Q: What does r2SCAN give for an In atom (bonded to 6 O; 2.97 Å from the defect) at interstitial H (charge +1; as a hydroxyl; nearest metals Zn at 2.4 Å, Ga at 2.5 Å, Ga at 2.6 Å, In at 2.8 Å and In at 3.0 Å) in amorphous InGaZnO4 of low density (4.75 g/cm³) (remark: not checked against measurements; a learned potential made the glass; includes a lasting rearrangement of the glass; without the cell's charged background, about 0.2 eV higher per unit of positive charge; with the core hole its sign may differ)?
A: The initial-state In 1s binding energy relative to the average for indium in the defect-free film is 0.26 eV and the initial-state ΔBE(In 1s) vs. the same atom without the defect is 0.65 eV.

Task: estimate the r2SCAN result for an In atom (with a share of the trapped electrons; neighbours O at 2.12, 2.14, 2.22, 2.31 and 2.52 Å; nearest metal Ga at 2.60 Å; 4.31 Å from the defect) at interstitial H (charge -1; as a hydroxyl; nearest metals Ga at 2.4 Å, In at 2.5 Å, Ga at 2.8 Å, Ga at 2.9 Å and In at 3.0 Å) in amorphous In-Ga-Zn-O (In:Ga:Zn = 1:2:1) (remark: not checked against measurements; a learned potential made the glass; it may ionize in a larger cell; metals trap two of the electrons, and in HSE06 such forms are almost never as stable as charge +1; includes a lasting rearrangement of the glass; without the cell's charged background, about 0.2 eV higher per unit of positive charge; with the core hole its sign may differ).
Answer: initial-state In 1s binding energy relative to the average for indium in the defect-free film -0.35 eV and initial-state ΔBE(In 1s) vs. the same atom without the defect -0.32 eV